Formula; Symmetry; System; Functional; Remark; Overall reaction energy per atom removed [eV]
HfF4(-111); -; reaction Hf* + 4 F* + 2 Ga(NMe2)3(g) → Hf vacancy + HfF2(NMe2)2(g) + 2 GaF(NMe2)2(g) at a top Hf atom (originally bonded to 6 F), 1.78 nm² slab cell; rev-vdW-DF2//r²SCAN+rVV10; r2SCAN+rVV10 missed its lab check on which materials etch; 3.13
bulk MgF2; P42/mnm; etch reaction MgF2(s) + CH3COOH(g) → MgF(CH3COO)(g) + HF(g); RPBE//r²SCAN+rVV10; only r2SCAN+rVV10 has a lab check's verdict; 2.69
NiF2 in its bulk form; P42/mnm; etch reaction NiF2(s) + HCOOH(g) → NiF(HCOO)(g) + HF(g); ωB97M-V//r²SCAN+rVV10; only r2SCAN+rVV10 has a lab check's verdict; 3.17
CuO(111) at zero adsorbate coverage; -; reaction Cu* + 2 HCl(g) + TMEDA(g) → Cu vacancy holding 2 H + CuCl2(TMEDA)(g) (TMEDA = tetramethylethylenediamine) at a top Cu atom (originally bonded to 3 O), 1.39 nm² slab cell; r²SCAN+rVV10; "not checked against measurements; another spin state is close in energy; r2SCAN+rVV10 distorts this crystal's cell"; -2.24
Ga2O3 in its bulk form; C2/m; etch reaction 1/2 Ga2O3(s) + 3 HCl(g) + PEt3(g) → GaCl3(PEt3)(g) + 1.5 H2O(g); ωB97M-V//r²SCAN+rVV10; only r2SCAN+rVV10 has a lab check's verdict; -1.66
GaF3 in its bulk form; R-3c; etch reaction GaF3(s) + HBr(g) → GaF2Br(g) + HF(g); ωB97M-V//r²SCAN+rVV10; only r2SCAN+rVV10 has a lab check's verdict; 2.18
fluorinated rutile SnO2(110), with 9.3 F per nm²; -; reaction Sn* + 4 F* + 3 Al(CH3)3(g) → Sn vacancy + SnF(CH3)3(g) + 3 AlF(CH3)2(g) at a top Sn atom (originally bonded to 5 O and 1 F), 1.29 nm² cell; ωB97M-V//r²SCAN+rVV10; "r2SCAN+rVV10 missed its lab check on which materials etch; sensitive to the slab's thickness"; 1.48
W (bulk); Im-3m; etch reaction W(s) + 6 CO(g) → W(CO)6(g); rev-vdW-DF2//r²SCAN+rVV10; not checked against measurements; -4.96